First-principles data

DFT (r2SCAN) gives Te-doped Ag Σ5 (310)[001] symmetric tilt grain boundary (fcc) (one solute atom per 1.07 nm²) (remark: not checked against measurements) a surface segregation energy from a substitutional site in bulk Ag, solute at its most stable site on either fracture surface (negative if bound) of -1.84 eV.